Calculated properties

Ba₅Pt₂O₉ [P321] by r2SCAN shifted to the HSE06 gap => real part of the refractive index at 589 nm with the electric field perpendicular to c 2.15, c-axis refractive index at 589 nm 2.26
Ca₂Pd₅Zn₂Bi [P4/mbm] by r²SCAN => volume per atom 18.4 A^3/atom